Simulation summary

NiAl5 (P4/mmm, No. 123), (110) face, 9.9 Å film by HLE17 -> work function 5.06 eV
ZrAg5 (P4/mmm, No. 123), (110) face, 6.2 Å film by PET-MAD-S 1.6 (machine-learned potential) -> surface energy 1.22 J/m²
Bi8Te3SeS2 (Pm) by r2SCAN+D3(BJ) -> formation energy -0.26 eV per atom
Heusler GdPd2In, (110) face, 9.5 Å film by PBEsol -> mean distance to the nearest neighbour 2.788 Å, distance between the film's outermost nuclei 7.574 Å, shortest distance between two atoms 2.769 Å
Nb2Mo3S7Se3 (Cm, No. 8), 2D form, 1 layer by rVV10 (remark: doubtful) -> electron affinity 5.87 eV
Zr3Ti2Pt3 (P6_3/mcm, No. 193), neutral Zr self-interstitial, 32-atom cell, from the pure elements by HSE06 (remark: doubtful: it includes the strain energy of another functional's geometry) -> formation energy 3.18 eV
Pt5Se4 (P2_1/c, No. 14) by MS-PBEl -> density of states within about 0.4 eV of the Fermi level 0.315 states/eV per atom
BaAg2VS4 (I222, No. 23) by EV93 -> density of states within about 0.2 eV of the Fermi level 0.419 states/eV per atom, spin polarisation near the Fermi level 96.64 %, largest spin moment on one atom 1.061 μB